With r²SCAN+rVV10, we obtain for a Pca2_1 ZrO2 (110) slab in vacuum (16 cation layers) (without surface passivation, polar axis along [001]) (remark: not checked against measurements) a layer-averaged cation Bader charge (cation layer 1 from the surface, mean of top and bottom) of 2.59 e, a layer-averaged cation Bader charge (cation layer 2 from the surface, mean of top and bottom) of 2.67 e, a layer-averaged cation Bader charge (cation layer 3 from the surface, mean of top and bottom) of 2.68 e, a layer-averaged cation Bader charge (cation layer 4 from the surface, mean of top and bottom) of 2.68 e, a layer-averaged cation Bader charge (cation layer 5 from the surface, mean of top and bottom) of 2.68 e and a layer-averaged cation Bader charge (cation layer 6 from the surface, mean of top and bottom) of 2.68 e. With r²SCAN+rVV10, we obtain for a free-standing (100) slab of antipolar orthorhombic (Pbca) Hf0.5Zr0.5O2 with 6 cation layers (Miller indices referred to a 10.0 × 5.2 × 5.1 Å cell, alternating Hf and Zr planes, 2 O each replaced by 2 F per surface per 27 Å² cell) (remark: not checked against measurements) a layer-averaged cation Bader charge (cation layer 1 from the surface, mean of top and bottom) of 2.76 e, a layer-averaged cation Bader charge (cation layer 2 from the surface, mean of top and bottom) of 2.68 e and a layer-averaged cation Bader charge (cation layer 3 from the surface, mean of top and bottom) of 2.67 e. With r²SCAN+rVV10, we obtain for a Pca2_1 HfO2 (111) slab in vacuum (5 cation layers) (polar direction [001], 1×2 periodicity, OH⁻/H⁺ adsorbed on the positive/negative surface, 1 of each ion per 90 Å² cell) (remark: not checked against measurements) an average cation Bader charge in cation layer 1 (counted from the positive polar surface) of 2.64 e, an average cation Bader charge in cation layer 2 (counted from the positive polar surface) of 2.66 e, an average cation Bader charge in cation layer 3 (counted from the positive polar surface) of 2.67 e, an average cation Bader charge in cation layer 4 (counted from the positive polar surface) of 2.67 e and an average cation Bader charge in cation layer 5 (counted from the positive polar surface) of 2.64 e.